Calculated properties

Crystal & Symmetry & System & Method & Remark & Result \\
\hline
an adatom of N on the S face on free-standing monolayer MoSSe (Janus 2H) & - & - & HSE & the same atoms are lower as another defect; such sites, shapes and spins missed their lab check & net spin magnetic moment (q = -1) 0.0 μ_B; nearest-neighbour N–S distance in charge state -1 1.47 Å; N height above the top atomic layer in charge state -1 1.50 Å; net Bader charge of N in the -1 charge state -1.35 e \\
beta-Si$_3$N$_4$ & P6$_3$/m, hexagonal & pair made of Si-site Ti and a H interstitial defect, charge -1, Cs symmetry, local vibrational mode: the highest of 8, mainly a stretch of Ti-H & RPBE at r2SCAN's lattice & - & ω$_{harm}$ 1698 cm^-1 \\
gaseous GaH(OtBu) & - & name: (tert-butoxo)hydridogallium & ωB97M-V//ωB97X-D3(BJ) & - & Ga 4p contribution to the orbital occupied by the extra electron at the optimized anion geometry 43 %; Ga 4s contribution to the orbital occupied by the extra electron at the optimized anion geometry 28 %; H 1s contribution to the orbital occupied by the extra electron at the optimized anion geometry 22 %; √⟨r²⟩ of the excess-electron orbital at the anion's equilibrium structure 2.0 Å \\
(2×1) Si(100) with H on every dimer atom, one each & - & etch step (*Si)2(*SiH)SiH + Br2(g) → (*Si)2(*SiH)SiBr + HBr(g) (Br2 replacing H), lateral cell area of 1.18 nm² & RPBE//r2SCAN+rVV10 & not checked against measurements & ΔE$_{ads}$ before reaction (negative if bound) 0.08 eV \\
reaction cyclo[CCHCHCHCHCH]* → CHCHCHCHCHC* on Si-terminated tetragonal MoSi2(112) & - & - & r2SCAN+rVV10//rev-vdW-DF2 & the same calculation in rev-vdW-DF2 missed its lab check; the surface itself rearranges; a much lower path may exist & intrinsic activation energy of the surface step, from the adsorbed reactant 2.37 eV \\
neutral complex [AuI(H$_2$O)] in water & - & geometry: linear, multiplicity: 1 & B3LYP-D4/C-PCM with no outer waters & - & length of the Au–I bond 2.568 Å; Au–O(water) bond distance 2.159 Å \\
In-Ga-Zn oxide (amorphous, 4:1:1 metal atomic ratio) & - & O atom (bonded to 3 In and 1 Zn at 2.08 to 2.22 Å), pristine structure from quench run 3 & HSE06 on r2SCAN geometries & such values missed their lab check; a learned potential made the glass & oxygen-17 quadrupolar coupling C_Q -2.73 MHz \\
amorphous In-Ga oxide (In:Ga = 1:1) & - & In atom (bonded to 6 O at 2.00 to 2.40 Å), defect-free, quenched sample 4 & LAK on r2SCAN geometries & such values missed their lab check, which had only other elements; a learned potential made the glass & ¹¹⁵In quadrupolar coupling constant C_Q -382 MHz \\
wurtzite ZnO & P6$_3$mc, hexagonal & pair made of Zn-site Mg and a Zn-site vacancy, charge 0, spin 1, about C1 symmetry, nucleus: O with 3 Zn at 2.01 Å, with the most spin & r2SCAN on HSE06 geometries & in a test radical the isotropic part was over 25% off the all-electron value & isotropic ¹⁷O hyperfine constant A$_{iso}$ -34.4 MHz; ¹⁷O anisotropic hfi parameter (A∥ − a)/2 -40.8 MHz \\
amorphous SiO$_2$ with 4.1 × 10¹⁴ OH groups/cm² & - & reaction O-H* + SiH2Me2 → O-SiHMe2* + H2 (first ligand exchange), periodic cell with a 1.45 nm² cross section & r2SCAN+rVV10 & not checked against measurements; one patch of a glass that a learned potential made & ΔE$_{ads}$ of the pre-reaction complex (negative when bound) -0.60 eV; energy of the separated products relative to the separated reactants -1.27 eV; net energy change from isolated reactants to isolated products at the most favorable site examined -1.35 eV; E(adsorbed products before desorption) − E(separated reactants) -1.31 eV; energy of desorption of the volatile reaction product 0.04 eV \\
gas-phase reaction AlMe2(NHtBu) → AlMe2(NH2) + Me2C=CH2 & - & - & transition-state theory on r2SCAN-D4//PBE0-D3(BJ) & not checked against measurements & common logarithm of the unimolecular rate coefficient in the high-pressure limit (s⁻¹), 200 °C -18.6; common logarithm of the unimolecular rate coefficient in the high-pressure limit (s⁻¹), 300 °C -13.0; common logarithm of the unimolecular rate coefficient in the high-pressure limit (s⁻¹), 400 °C -9.0 \\
Ga-doped 3C-SiC (F-43m) with 3.12% of the Si sites substituted (1.5×10²¹ cm⁻³) & - & periodic neutral impurities, r2SCAN lattice of the undoped host, spin-orbit coupling neglected & LAK on r2SCAN geometries & not checked against measurements & doping-induced shift of the lowest VBM-derived level -0.574 eV; SW of the lowest VBM sublevel 11 %; shift of the second-lowest VBM sublevel (doped − undoped) 0.147 eV; second-lowest-sublevel spectral weight of the split valence band edge E$_v$ 87 % \\
Si (Fd-3m) with In on 3.12% of the Si sites (1.5×10²¹ cm⁻³) & - & periodic array of neutral dopants, at the undoped r2SCAN lattice, no spin-orbit coupling & HSE06 on r2SCAN geometries & this method missed its lab check; the mass is rough, as the band is strongly mixed & optical (conductivity) effective mass of holes 0.394 m₀; intraband plasma frequency 2.33 eV \\
the reaction CH3CH(CH3)NCCHN* → CH3C(CH3)NCCHN* + H* on Al/Co-terminated CoAl(110) & - & - & optB88-vdW//rev-vdW-DF2 & not checked against measurements & reaction energy with each species adsorbed separately -0.48 eV \\
amorphous Al$_2$O$_3$ bearing 7.2 fluorine atoms per square nanometer & - & surface Al atom (bonded to F and 3 O, and to Cl of the adsorbate; 1.6 Å below the adsorbate-free surface's top heavy atom) beside intact adsorbed AlMe2Cl, at a coverage of 0.90/nm² & r2SCAN ΔSCF on r2SCAN+rVV10 geometries & its lab check passed, but had no case like this; one small patch, and a learned potential made the glass; the surface is metastable, as it has a lower form; a bond of the surface opens & ΔBE(Al 2p3/2) vs. the substrate peak 0.61 eV; Al 2p3/2 XPS shift due to initial-state effects, measured from the substrate's own peak 0.59 eV; relaxation contribution to the Al 2p3/2 chemical shift with respect to the substrate peak 0.02 eV \\
m-HfO$_2$ & - & pair made of Hf-site Ba and a H interstitial defect, charge -1, C1 symmetry, local vibrational mode: the 2nd highest of 2, a bend or wag of H across its bond to O & r²SCAN & - & harmonic isotopic shift on replacing ¹⁶O with ¹⁸O at a site 0.97 Å from the defect's H -3.2 cm^-1 \\
AlN (wurtzite), Ga content 12.5% and Y content 12.5% of cation sites & - & σ = 0, single SQS configuration, Al$_{36}$Ga$_6$Y$_6$N$_{48}$ & DFT-LDA & - & static dielectric tensor component ε$_{11}$ = ε$_{22}$ at constant strain (3 ∥ c) 9.40; static dielectric tensor component ε$_{33}$ at fixed strain 11.27 \\
amorphous GaZnO_x (Ga/Zn = 1/1) & - & O atom (neighbours Ga at 1.84 Å (which has 3 O), Zn at 1.90 Å (4 O), Zn at 1.94 Å (4 O); 5.69 Å from the defect) at an O vacancy holding one H (charge 0; as H on metal; the missing O was bonded to 1 Ga and 3 Zn; nearest metals Zn at 1.7 Å, Zn at 2.0 Å, Ga at 2.2 Å, Zn at 2.3 Å and Ga at 3.3 Å) & HSE06 on r2SCAN geometries & a learned potential made the glass; this form is never the stable one in HSE06 & s-orbital spin population in the atom's PAW sphere 0.006 electrons; p-electron spin moment of the atom within its PAW sphere 0.054 electrons \\
reaction 6 MoOCl3(g) → Mo(s) + 4 MoOCl4(g) + MoO2Cl2(g) & - & - & CCSD(T) with measured sublimation enthalpies & - & reaction enthalpy ΔH at T = 298 K -0.01 eV \\
gas-phase dissociative ionization e⁻ + WF6(NMe3) → WF6⁺ + NMe3 + 2 e⁻ & - & - & PBE0-D3(BJ)//ωB97X-D3(BJ) & not checked against measurements & thermodynamic threshold (T = 0 K) 14.10 eV \\
Hf$_{0.5}$Zr$_{0.5}$O$_2$:(La,Ta) in the polar Pca2₁ phase, on 6.25% and 6.25% of cation sites respectively & - & film orientation (001), -2% biaxial strain, Hf$_{14}$Zr$_{14}$La$_2$Ta$_2$O$_{64}$ simulation cell, one quasi-random structure & GGA-PBEsol & not checked against measurements & orientationally averaged static dielectric constant, clamped cell 24.6; film k value (static, out-of-plane, fixed strain) 26.2; direction-averaged optical permittivity 5.39; clamped static relative permittivity along a (long axis) 21.2; κ along b (static, fixed strain) 26.4; low-frequency dielectric constant along [001], the polar axis, at constant strain 26.2 \\
the gas-phase abstraction AlF3 + H → AlF2 + HF & - & - & PBE0-D3(BJ)//ωB97X-D3(BJ) & the same calculation in ωB97M-V missed its lab check on activation energies; the saddle lies below the separated products & activation enthalpy ΔH‡ at 298 K for the doublet pathway from isolated reactants 60.6 kJ mol⁻¹ \\
CH3CH2O adsorbed on Ni(111) & - & - & r2SCAN+rVV10//rev-vdW-DF2 & the same calculation in rev-vdW-DF2 missed its lab check & energy of formation from CH$_4$(g), H$_2$O(g) and H$_2$(g) 0.74 eV \\
amorphous InGaO_x (In/Ga = 1/2) & - & random atom, without defects & LAK ΔSCF on r2SCAN geometries & not checked against measurements; a learned potential made the glass & In 3d core-level shift (CLS) from the mean In 3d BE of the defect-free film, maximum across 4 sites 0.35 eV; dispersion (1 s.d.) of indium 3d core-level shifts among 4 sites 0.21 eV; average O 1s chemical shift from the mean oxygen binding energy in the defect-free film (16 sites) -0.03 eV; XPS binding-energy shift of O 1s from the oxygen average in the defect-free film (lowest value among 16 sites) -0.64 eV; O 1s core-level shift (CLS) from the mean O 1s BE of the defect-free film, maximum across 16 sites 0.49 eV; dispersion (1 s.d.) of oxygen 1s core-level shifts among 16 sites 0.36 eV \\